DFT results

## rhombohedral RbSmS₂(10-11)/tetragonal CuInS₂(110) heterointerface
r²SCAN+rVV10 with HSE06 band edges results
remark: 4f levels left out
valence band offset (RbSmS₂ relative to CuInS₂): -0.657 eV
conduction band offset (RbSmS₂ relative to CuInS₂): 1.24 eV

## half-Heusler TaRuSb(100)/α-Mg₃Sb₂(10-11) heterointerface
r²SCAN+rVV10 with HSE06 band edges results
valence band offset (TaRuSb relative to Mg₃Sb₂): -0.288 eV
conduction band offset (TaRuSb relative to Mg₃Sb₂): 0.441 eV

## tetragonal InGaSb₂(100) [zincblende (110)]/hexagonal MoSe₂(0001) heterointerface
r²SCAN+rVV10 with HSE06 band edges results
valence band offset (InGaSb₂ relative to MoSe₂): 0.840 eV
conduction band offset (InGaSb₂ relative to MoSe₂): -0.449 eV

## perovskite YScO₃(110)/rhombohedral Sb₂TeSe₂(0001) heterointerface
r²SCAN+rVV10 with HSE06 band edges results
valence band offset (YScO₃ relative to Sb₂TeSe₂): -1.22 eV
conduction band offset (YScO₃ relative to Sb₂TeSe₂): 4.58 eV

## monoclinic ZrO₂(111)/tetragonal InGaAs₂(100) [zincblende (110)] heterointerface
r²SCAN+rVV10 with HSE06 band edges results
valence band offset (ZrO₂ relative to InGaAs₂): -2.93 eV
conduction band offset (ZrO₂ relative to InGaAs₂): 1.71 eV

## cubic SrSe(100)/tetragonal SnO₂(100) heterointerface
r²SCAN+rVV10 with HSE06 band edges results
valence band offset (SrSe relative to SnO₂): 3.06 eV
conduction band offset (SrSe relative to SnO₂): 3.15 eV

## Pm-3m Ca3SnO(100) on Fm-3m LiI(100)
r²SCAN+rVV10 with HSE06 band edges results
valence band offset (Ca₃SnO relative to LiI): 4.73 eV
conduction band offset (Ca₃SnO relative to LiI): 0.00774 eV

## Fm-3m CaO(100) on F-43m CdTe(100)
r²SCAN+rVV10 with HSE06 band edges results
valence band offset (CaO relative to CdTe): -1.37 eV
conduction band offset (CaO relative to CdTe): 2.65 eV

## cubic GaSb(110)/rhombohedral Ba₂BiSbO₆(10-14) heterointerface
r²SCAN+rVV10 with HSE06 band edges results
valence band offset (GaSb relative to Ba₂BiSbO₆): 2.10 eV
conduction band offset (GaSb relative to Ba₂BiSbO₆): 0.0143 eV

## tetragonal InGaP₂(100) [zincblende (110)]/orthorhombic Ag₂SeO₄(011) heterointerface
r²SCAN+rVV10 with HSE06 band edges results
valence band offset (InGaP₂ relative to Ag₂SeO₄): 1.29 eV
conduction band offset (InGaP₂ relative to Ag₂SeO₄): 1.04 eV

## rock-salt NaH(100)/tetragonal CuGaS₂(103) heterointerface
r²SCAN+rVV10 with HSE06 band edges results
valence band offset (NaH relative to CuGaS₂): -0.296 eV
conduction band offset (NaH relative to CuGaS₂): 2.42 eV

## F-43m BeTe(100) on P4mm BaTiO3(100), fit 2
r²SCAN+rVV10 with HSE06 band edges results
valence band offset (BeTe relative to BaTiO₃): 2.74 eV
conduction band offset (BeTe relative to BaTiO₃): 1.84 eV

## rhombohedral CdCN₂(01-12)/orthorhombic YF₃(010) heterointerface
r²SCAN+rVV10 with HSE06 band edges results
valence band offset (CdCN₂ relative to YF₃): 4.62 eV
conduction band offset (CdCN₂ relative to YF₃): -2.10 eV

## hexagonal InGaO₃(0001)/GaSe(0001) [P6₃/mmc] heterointerface
r²SCAN+rVV10 with HSE06 band edges results
valence band offset (InGaO₃ relative to GaSe): -3.66 eV
conduction band offset (InGaO₃ relative to GaSe): -2.16 eV

## R-3m Sr3P2O8(0001) on P63/mmc MoTe2(0001)
r²SCAN+rVV10 with HSE06 band edges results
valence band offset (Sr₃P₂O₈ relative to MoTe₂): -0.681 eV
conduction band offset (Sr₃P₂O₈ relative to MoTe₂): 5.64 eV

## cubic PbS(100)/orthorhombic Na₃AgO₂(110) heterointerface
r²SCAN+rVV10 with HSE06 band edges results
valence band offset (PbS relative to Na₃AgO₂): 0.484 eV
conduction band offset (PbS relative to Na₃AgO₂): -1.37 eV